Simulation summary

At the r2SCAN+rVV10 level, a surface Si atom (bonded to Si and 2 Ge, and to S of the adsorbate; 0.7 Å below the adsorbate-free surface's top heavy atom) beside intact adsorbed H2S on clean p(2×2)-reconstructed Si0.5Ge0.5(100) surface with asymmetric dimers (surface coverage 0.82 nm⁻²) (remark: one random arrangement of the alloy; at best metastable, as a reacted form is lower) shows a bond distance R(Si–Si) of 2.34 Å, a Si-Ge bond length (min) of 2.40 Å, a maximum Si–Ge bond length of 2.51 Å and a surface–adsorbate Si–S bond length of 2.37 Å.